DFT results

Crystal & Symmetry & Case & Theory & Result \\
\hline
PtS & P4_2/mmc, #131 & uniaxial ε_[100] = -1.5%, ε⊥ = 0 & rev-vdW-DF2 & strain energy per atom 2.612 meV/atom; applied uniaxial stress (σ > 0 for tension) -3.038 GPa \\
GeZr2S3Se3 & P3m1, #156 & -0.75% (10-10) biaxial strain & LDA & strain energy per atom 0.670 meV/atom; mean in-plane stress σ∥ (positive = tensile) -0.706 GPa \\
beta-cristobalite SiO2 & I-42d, #122 & (100) biaxial strain, ε∥ = +4.5%, ε⊥ = 0 & non-SCC DFTB (tight binding) & strain energy per atom 21.87 meV/atom; mean in-plane stress σ∥ (positive = tensile) 5.423 GPa \\
ferroelectric LiTaO3 & R3c, #161 & -1.6% (10-10) biaxial strain & GGA-PBEsol & strain energy per atom 5.036 meV/atom; mean in-plane stress σ∥ (positive = tensile) -4.850 GPa \\
Ga4BAs5 & R3m, #160 & -1% [11-20] uniaxial strain & r²SCAN & strain energy per atom 0.846 meV/atom; applied uniaxial stress (σ > 0 for tension) -1.303 GPa \\
LiScPtSn & F-43m & +3% biaxial strain in the (001) plane, other dimensions held & LDA & strain energy per atom 22.98 meV/atom; mean in-plane stress σ∥ (positive = tensile) 7.096 GPa \\
Cd4HgS3Te2 & R3m, #160 & [11-20]–[1-100] shear strain: +2.25% & PBEsol+D3(BJ) & strain energy per atom 0.576 meV/atom; shear stress 0.333 GPa \\
Bi2GeO5 & Cmc21 & +1% biaxial strain in the (001) plane & r²SCAN & strain energy per atom 1.620 meV/atom; mean in-plane stress σ∥ (positive = tensile) 1.746 GPa \\
tetradymite-type Bi2Te2Se & - & [11-20]–[1-100] shear strain: +3.6% & PET-MAD-S 1.6+D3(BJ) (machine-learned potential) & strain energy per atom 2.898 meV/atom; shear stress 0.797 GPa \\
wurtzite AlN & - & -2.4% (11-20) biaxial strain & LDA & strain energy per atom 14.90 meV/atom; mean in-plane stress σ∥ (positive = tensile) -9.702 GPa \\
Na3MoO3F3 & R3 & -1.5% biaxial strain in the (0001) plane & GGA-PBEsol & strain energy per atom 1.852 meV/atom; mean in-plane stress σ∥ (positive = tensile) -1.510 GPa \\
VFe4AlSi2 & R-3m & -1.5% biaxial strain in the (10-10) plane & GGA-PBEsol & strain energy per atom 8.137 meV/atom; mean in-plane stress σ∥ (positive = tensile) -8.379 GPa \\
KHI2 & I4/mcm & +3% biaxial strain in the (001) plane, other dimensions held & PBEsol+D3(BJ) & strain energy per atom 6.008 meV/atom; mean in-plane stress σ∥ (positive = tensile) 1.129 GPa \\
ScZrRhCu & F-43m, #216 & (001) biaxial strain, ε∥ = +2.25%, ε⊥ = 0 & PET-OMAD-S (machine-learned potential) & strain energy per atom 14.11 meV/atom; mean in-plane stress σ∥ (positive = tensile) 5.762 GPa \\
MgHg3S4 & P3m1, #156 & [1-100]–[0001] shear strain: +2.25% & MACE-MPA-0 (machine-learned potential) & strain energy per atom 0.495 meV/atom; shear stress 0.271 GPa \\
InAlSb2 & P-4m2, #115 & (001) biaxial strain, ε∥ = +2%, ε⊥ = 0 & r²SCAN & strain energy per atom 8.611 meV/atom; mean in-plane stress σ∥ (positive = tensile) 2.045 GPa \\